Calculated properties

| formula | case | functional | remark | result |
|---|---|---|---|---|
| a-InGaZnO (In:Ga:Zn = 1:3:2) | O atom (bonded to 3 In and 1 Zn; 3.88 Å from the defect) at an O vacancy holding one H (charge -1; as H on metal; the missing O was bonded to 1 In, 1 Ga and 2 Zn; nearest metals Zn at 1.4 Å, Ga at 1.6 Å, Zn at 2.3 Å, In at 2.4 Å and Ga at 3.4 Å) | HSE06 on r²SCAN geometries | such values missed their lab check; a learned potential made the glass; it may ionize in a larger cell; metals trap two of the electrons, and in HSE06 such forms are almost never as stable as charge +1 | ¹⁷O quadrupolar coupling constant C_Q 1.83 MHz |
| a-In-Ga-O (cation ratio In:Ga = 3:1) | O atom (bonded to 3 In at 2.11 to 2.17 Å), quenched, defect-free, sample ID 4 | r²SCAN with semicore states | such values missed their lab check; a learned potential made the glass | ¹⁷O quadrupolar coupling constant C_Q 3.80 MHz |
| low-density amorphous InGaZnO4 (5.53 g/cm³) | O atom (neighbours Zn at 1.95 Å (which has 5 O), Zn at 1.99 Å (4 O), Zn at 2.15 Å (4 O), In at 2.15 Å (6 O); 3.72 Å from the defect) at an O vacancy holding one H (charge -1; as H on metal; the missing O was bonded to 1 In, 1 Ga and 2 Zn; nearest metals Ga at 1.9 Å, Zn at 2.0 Å, In at 2.2 Å, Zn at 2.7 Å and Ga at 3.5 Å) | HSE06 on r²SCAN geometries | such values missed their lab check; a learned potential made the glass; it may ionize in a larger cell; metals trap two of the electrons, and in HSE06 such forms are almost never as stable as charge +1; the sign means little, as η is near 1 | ¹⁷O quadrupolar coupling constant C_Q 1.90 MHz; quadrupole asymmetry parameter η 0.98 |
| a-InGaZnO (In:Ga:Zn = 2:1:1) | O atom (neighbours Ga at 1.85 Å (which has 4 O), In at 2.10 Å (5 O), In at 2.17 Å (5 O); 2.63 Å from the defect) at an O vacancy holding one H (charge +1; as H on metal; the missing O was bonded to 2 In and 2 Zn; nearest metals Zn at 1.8 Å, Zn at 2.0 Å, In at 2.3 Å, In at 2.6 Å and Ga at 3.4 Å) | LAK on r²SCAN geometries | such values missed their lab check; a learned potential made the glass | ¹⁷O quadrupolar coupling constant C_Q 5.73 MHz; quadrupole asymmetry parameter η 0.48 |
| amorphous Ga-Zn oxide (Ga:Zn = 5:1) | O atom (bonded to 3 Ga; to 2 Ga without the defect; 3.59 Å from the defect) at an O vacancy holding one H (charge -1; as H on metal; the missing O was bonded to 3 Ga; nearest metals Ga at 1.6 Å, Ga at 1.8 Å, Ga at 2.1 Å, Ga at 3.4 Å and Ga at 3.4 Å) | HSE06 on r²SCAN geometries | such values missed their lab check; a learned potential made the glass; metals trap two of the electrons, and in HSE06 such forms are almost never as stable as charge +1 | ¹⁷O quadrupolar coupling constant C_Q 5.31 MHz |
| non-crystalline In2O3 | O atom (bonded to 4 In; 3.16 Å from the defect) at interstitial H (charge +1; as a hydroxyl; nearest metals In at 2.5 Å, In at 2.6 Å, In at 2.7 Å, In at 2.7 Å and In at 2.7 Å) | r²SCAN | such values missed their lab check; a learned potential made the glass; the sign means little, as η is near 1 | ¹⁷O quadrupolar coupling constant C_Q 2.29 MHz; quadrupole asymmetry parameter η 0.91 |
| a-InGaZnO (In:Ga:Zn = 5:1:6) | O atom (bonded to 3 In and 1 Zn; to 4 In and 1 Zn without the defect; 1.99 Å from the defect) at an O vacancy (charge +2; the missing O was bonded to 4 In; nearest metals In at 1.7 Å, In at 2.1 Å, In at 2.3 Å, In at 2.5 Å and Zn at 3.2 Å) | LAK on r²SCAN geometries | such values missed their lab check; a learned potential made the glass; includes a lasting rearrangement of the glass | ¹⁷O quadrupolar coupling constant C_Q 1.68 MHz |
| a-InGaZnO (In:Ga:Zn = 3:1:1) | O atom (bonded to 4 In; 3.47 Å from the defect) at an O vacancy (charge +2; the missing O was bonded to 2 In and 2 Zn; nearest metals In at 2.0 Å, Zn at 2.3 Å, Zn at 2.3 Å, In at 3.0 Å and Zn at 3.4 Å) | HSE06 on r²SCAN geometries | such values missed their lab check; a learned potential made the glass; includes a lasting rearrangement of the glass | ¹⁷O quadrupolar coupling constant C_Q -2.93 MHz |